DFT results

formula & space group & case & theory & remark & result \\
\hline
NaAuS4O14 & No. 14 & (010) surface, terminated by O over O, S and 2 O & DFT-r2SCAN & - & surface energy σ 0.11 J/m^2 \\
monoclinic HfO2 & P21/c & Lu on Hf's site next to a vacancy of O & DFT-r2SCAN & at or just beyond a band edge in HSE06 & (2-/3-) level relative to the valence band maximum 4.95 eV \\
KNa2O(OH) & I4mm & F on O's site, site 2a at 0 0 0.36, in the growth that favours it most & r2SCAN with HSE06 band edges & - & formation energy (charge +1, Fermi level at VBM) -1.89 eV; formation energy (charge -1, Fermi level at VBM) 5.42 eV \\
Sr4Bi2O9 & P21/c & Cr on Bi's site, site 4e at 0.33 0.51 0.84, in equilibrium with the phases into which the crystal would decompose & r2SCAN with HSE06 band edges & further charges may be stable & formation energy with the Fermi level at midgap 0.18 eV \\